Computed values

4 ML MoS₂ with layer sequence (AbA)(BcB)(CaC)(AbA), stacking written from the bottom layer up, anion sites capitalized, field-effect doping with two symmetric gates, 300 K electronic temperature, no relaxation upon doping; r2SCAN+rVV10 (remark: not checked against measurements); carrier density in layer 3 from the bottom normalized to the total of 1×10¹³ electrons/cm² 0.14; carrier density in layer 4 from the bottom normalized to the total of 1×10¹³ electrons/cm² 0.13; carrier density in layer 1 from the bottom normalized to the total of 3×10¹³ electrons/cm² 0.46; carrier density in layer 2 from the bottom normalized to the total of 3×10¹³ electrons/cm² 0.13; carrier density in layer 3 from the bottom normalized to the total of 3×10¹³ electrons/cm² 0.11; carrier density in layer 4 from the bottom normalized to the total of 3×10¹³ electrons/cm² 0.29
an O vacancy with added Cl near the interface of amorphous Al2O3 on amorphous InGaZnO4, 0.2 Å into the amorphous InGaZnO4 from interface 1; HISS (remark: one site in one model; a lower structure may be missing; not checked against measurements); dissociation energy for release of a free Cl atom, E_F = E_VBM of a-InGaZnO₄ -0.30 eV; E_bind of Cl (isolated-atom reference, positive = stable against loss of the atom), E_F at mid-gap of amorphous InGaZnO₄ 1.48 eV
ionizing collision of an electron with a free NbO₂F molecule producing NbOF + O⁺ + 2e; CCSD(T)//ωB97X-D3(BJ) (remark: not checked against measurements; a large triples correction); thermochemical reaction threshold ΔE(0 K) 20.42 eV
bond cleavage in adsorbed CH₃CHCH yielding CH₃CCH* + H* on the Mo/Si termination of tetragonal MoSi₂(110); rev-vdW-DF2; d_TS(C-H), breaking bond 1.55 Å; TS imaginary mode frequency with a frozen slab (absolute value) 607 cm⁻¹; net charge on the adsorbate at the saddle point (Bader partitioning) -1.63 e; ZPE correction to E_a,fwd -0.14 eV
regular Hf–O bond near the interface between amorphous InGaZn₄O₇ and amorphous HfO₂ on top of it, 0.9 Å into the amorphous HfO2 from interface 1, total charge 0, reaction: Hf-O + H2 → Hf-H + H-O; RPBE (remark: one path at one site in one model; an end point may not be fully relaxed; the path dips below its start; not checked against measurements); ΔE = E_final − E_initial -0.21 eV
SiMe3(NEt2) adsorbed on bare Ru(0001), molecular adsorption, coverage 0.99 nm⁻²; r2SCAN+rVV10; E_def(surface) 0.10 eV; adsorbate preparation energy 0.43 eV; interaction energy of adsorbate and substrate frozen in their adsorbed geometries -1.86 eV; nonlocal correlation contribution to the adsorption energy (dispersion) -0.95 eV
migration of the O atom deeper into Al at its (111) surface, 2.0 O atoms per nm², from the lowest-energy adsorption site to the lowest-energy subsurface site at depth ≤ 2.15 Å; rev-vdW-DF2 + harmonic transition-state theory; log₁₀(k/s⁻¹) at 200 °C -4.4; log₁₀(k/s⁻¹) at 300 °C -1.3; log₁₀(k/s⁻¹) at 400 °C 0.8
α-cristobalite SiO₂(101) surface with 4.9 single silanol groups per nm², Al atom (bonded to 4 Cl) of intact adsorbed Al2Cl6, at a coverage of 0.61/nm²; r2SCAN on r2SCAN+rVV10 geometries (remark: partly dissociated, with a bond stretched by over 18%; at best metastable, as a reacted form is lower); ground-state q_Bader(Al) 2.38 e; Bader charge on Al in the core-hole state, including the charge of the hole 2.53 e; core-hole-induced increase in the adsorbate's Bader electron count (overestimates CT) 0.07
lutetium–thallium neutral-atom pair in isolation, lowest-energy electronic state found; scalar-relativistic r2SCAN; highest occupied orbital eigenvalue ε_H at 1.6 Å -4.27 eV; highest occupied orbital eigenvalue ε_H at 1.8 Å -4.25 eV; highest occupied orbital eigenvalue ε_H at 2 Å -4.28 eV; highest occupied orbital eigenvalue ε_H at 2.2 Å -4.36 eV; highest occupied orbital eigenvalue ε_H at 2.4 Å -4.21 eV; highest occupied orbital eigenvalue ε_H at 2.6 Å -3.97 eV
the gas-phase ion-pair formation e⁻ + CHF2CHF2 → CHF2CF2⁺ + H⁻ + e⁻, parent molecule: 1,1,2,2-tetrafluoroethane; r2SCAN-D4//ωB97X-D3(BJ) (remark: not checked against measurements); thermochemical reaction threshold ΔE(0 K) 12.43 eV
gas-phase dissociative ionization e⁻ + CuCl(NCMe) → Cu(NCMe)⁺ + Cl + 2 e⁻, NCMe: acetonitrile; ωB97M-V//ωB97X-D3(BJ) (remark: not checked against measurements); thermochemical reaction threshold ΔE(0 K) 10.52 eV
hexagonal gallium nitride, vacancy on the nitrogen sublattice, ground-state structure at each charge state q; DD-r2SCAN (remark: not checked against measurements); relaxation volume in charge state 0 -1.7 Å3; formation energy sensitivity to equibiaxial tensile strain in the (001) plane for the defect with charge 0, ∂E_form/∂ε 56 meV/%; minimum ∂E_form/∂ε over orientations, uniaxial tension along [100] with lateral relaxation, charge state 0 -5 meV/%; strain sensitivity of the defect formation energy under [100] uniaxial tensile stress, signed maximum over orientations (q = 0) 68 meV/%
Si(100)(2×1) with two H atoms per dimer (one on each Si), etch step (*O)(*Si)(*SiH)SiF + HF(g) + H2O(g) → (*O)(*SiH)SiF2 + *SiH + H2O(g) (HF breaking the Si-Si back bond, with H2O as the proton's relay; O inserted in one of its back bonds), simulation cell of 1.18 nm²; HSE06-D3(BJ)//r2SCAN+rVV10 with a ωB97M-V cluster correction (remark: not checked against measurements); combined adsorption energy E_ads of both molecules in the pre-reaction complex (negative if favourable) -0.82 eV; ΣE(isolated products) − ΣE(isolated reactants) -1.53 eV; reaction energy before product desorption (relative to isolated reactants) -1.86 eV; E_des of the gaseous product 0.32 eV
O vacancy near the interface of La-doped HfO2/SiO2 on Si(001), 1.8 Å into the amorphous HfO2 from interface 2, the first interface of SiO2 with HfO2, total charge +1, reaction: H in the O vacancy → the vacancy + H on a nearby anion; DFT-HSE06 (remark: one path at one site in one model; not checked against measurements); E_TS − E_IS 3.14 eV
aqueous Si(CH₃)(NH₂)₂-NHSiH₃ + H₃PO₄ reaction (Si–N cleavage, SiCN cluster model), extra explicit waters: 3, etchant: 1 M, mechanism: associative; ωB97M-V/C-PCM//B3LYP-D4 (remark: this method missed its lab check; the change with temperature is unreliable; probably overstates the barrier, as another protonated group would leave first; ωB97M-V's Si-N barriers are far below those from measured etch rates); base-10 logarithm of the per-bond Eyring rate in s⁻¹ at 80 °C and an etchant concentration of 1 mol L⁻¹ 1.7; base-10 logarithm of the per-bond Eyring rate in s⁻¹ at 160 °C and an etchant concentration of 1 mol L⁻¹ 3.5
180-degree domain wall lying in (100) in ferroelectric Pca21 Zr₀.₇₅Hf₀.₂₅O₂, with the tetragonal pattern reversed and the polar layers in register, cations ordered with one Hf in each 12-atom cell; r2SCAN+rVV10 (remark: not checked against measurements); calculated bandgap energy (of a single domain, on the supercell's k-mesh) 4.48 eV; calculated bandgap energy (with the walls, on the supercell's k-mesh) 4.26 eV; valence-band edge shift with respect to the single domain 0.14 eV; conduction band offset relative to a single domain -0.07 eV